Simulation summary

| Crystal | Space group | Functional | Result |
|---|---|---|---|
| ClEuO3Se | No. 62 | r2SCAN | Cl a-axis RMS displacement at 298 K 0.152 angstrom; RMS atomic displacement (Cl, b axis, 298 K) 0.235 angstrom; r.m.s. amplitude of thermal vibration of Cl along the c-axis at T = 298 K 0.142 angstrom; O a-axis RMS displacement at 298 K 0.162 angstrom; RMS atomic displacement (O, b axis, 298 K) 0.127 angstrom; r.m.s. amplitude of thermal vibration of O along the c-axis at T = 298 K 0.153 angstrom |
| ε-indium monoselenide | - | r²SCAN+rVV10 | r.m.s. amplitude of thermal vibration of In along the c-axis at T = 298 K 0.141 angstrom; rms vibrational amplitude of indium in a direction perpendicular to c at 298 K 0.116 angstrom; r.m.s. amplitude of thermal vibration of Se along the c-axis at T = 298 K 0.136 angstrom; rms vibrational amplitude of selenium in a direction perpendicular to c at 298 K 0.110 angstrom |
| Si2ON2 | Cmc21 | r2SCAN | Si a-axis RMS displacement at 298 K 0.057 angstrom; RMS atomic displacement (Si, b axis, 298 K) 0.053 angstrom; r.m.s. amplitude of thermal vibration of Si along the c-axis at T = 298 K 0.052 angstrom; O a-axis RMS displacement at 298 K 0.057 angstrom; RMS atomic displacement (O, b axis, 298 K) 0.089 angstrom; r.m.s. amplitude of thermal vibration of O along the c-axis at T = 298 K 0.092 angstrom |
| B2BaMgO5 | No. 14 | r2SCAN | Ba a-axis RMS displacement at 298 K 0.097 angstrom; RMS atomic displacement (Ba, b axis, 298 K) 0.086 angstrom; r.m.s. amplitude of thermal vibration of Ba along the c-axis at T = 298 K 0.087 angstrom; Mg a-axis RMS displacement at 298 K 0.103 angstrom; RMS atomic displacement (Mg, b axis, 298 K) 0.083 angstrom; r.m.s. amplitude of thermal vibration of Mg along the c-axis at T = 298 K 0.076 angstrom |
| O8W3 | No. 55 | r²SCAN+U | W a-axis RMS displacement at 298 K 0.054 angstrom; RMS atomic displacement (W, b axis, 298 K) 0.061 angstrom; r.m.s. amplitude of thermal vibration of W along the c-axis at T = 298 K 0.051 angstrom; O a-axis RMS displacement at 298 K 0.078 angstrom; RMS atomic displacement (O, b axis, 298 K) 0.084 angstrom; r.m.s. amplitude of thermal vibration of O along the c-axis at T = 298 K 0.079 angstrom |
| CaMnO4Sn | No. 74 | r²SCAN+U | Sn a-axis RMS displacement at 298 K 0.064 angstrom; RMS atomic displacement (Sn, b axis, 298 K) 0.075 angstrom; r.m.s. amplitude of thermal vibration of Sn along the c-axis at T = 298 K 0.070 angstrom; O a-axis RMS displacement at 298 K 0.085 angstrom; RMS atomic displacement (O, b axis, 298 K) 0.093 angstrom; r.m.s. amplitude of thermal vibration of O along the c-axis at T = 298 K 0.088 angstrom |
| barium titanate (BaTiO3) | No. 11 | r2SCAN | O a-axis RMS displacement at 298 K 0.124 angstrom; RMS atomic displacement (O, b axis, 298 K) 0.135 angstrom; r.m.s. amplitude of thermal vibration of O along the c-axis at T = 298 K 0.126 angstrom |
| Br2CeSe2 | No. 12 | r²SCAN+rVV10 | Br a-axis RMS displacement at 298 K 0.150 angstrom; RMS atomic displacement (Br, b axis, 298 K) 0.168 angstrom; r.m.s. amplitude of thermal vibration of Br along the c-axis at T = 298 K 0.138 angstrom |
| AlCu2O7Sr2Y | No. 46 | r2SCAN | Cu a-axis RMS displacement at 298 K 0.096 angstrom; RMS atomic displacement (Cu, b axis, 298 K) 0.059 angstrom; r.m.s. amplitude of thermal vibration of Cu along the c-axis at T = 298 K 0.058 angstrom; Al a-axis RMS displacement at 298 K 0.068 angstrom; RMS atomic displacement (Al, b axis, 298 K) 0.072 angstrom; r.m.s. amplitude of thermal vibration of Al along the c-axis at T = 298 K 0.071 angstrom |
| BaFSe2Y | No. 123 | r²SCAN+rVV10 | r.m.s. amplitude of thermal vibration of Ba along the c-axis at T = 298 K 0.115 angstrom; rms vibrational amplitude of barium in a direction perpendicular to c at 298 K 0.157 angstrom; r.m.s. amplitude of thermal vibration of Y along the c-axis at T = 298 K 0.072 angstrom; rms vibrational amplitude of yttrium in a direction perpendicular to c at 298 K 0.083 angstrom; r.m.s. amplitude of thermal vibration of Se along the c-axis at T = 298 K 0.157 angstrom; rms vibrational amplitude of selenium in a direction perpendicular to c at 298 K 0.108 angstrom |
| Ba2SrB2S6 | C2/m | r²SCAN+rVV10 | Ba a-axis RMS displacement at 298 K 0.104 angstrom; RMS atomic displacement (Ba, b axis, 298 K) 0.132 angstrom; r.m.s. amplitude of thermal vibration of Ba along the c-axis at T = 298 K 0.131 angstrom; Sr a-axis RMS displacement at 298 K 0.106 angstrom; RMS atomic displacement (Sr, b axis, 298 K) 0.134 angstrom; r.m.s. amplitude of thermal vibration of Sr along the c-axis at T = 298 K 0.121 angstrom |
| MgNiO4Si olivine | - | r²SCAN+U | Si a-axis RMS displacement at 298 K 0.062 angstrom; RMS atomic displacement (Si, b axis, 298 K) 0.062 angstrom; r.m.s. amplitude of thermal vibration of Si along the c-axis at T = 298 K 0.053 angstrom; O a-axis RMS displacement at 298 K 0.074 angstrom; RMS atomic displacement (O, b axis, 298 K) 0.072 angstrom; r.m.s. amplitude of thermal vibration of O along the c-axis at T = 298 K 0.067 angstrom |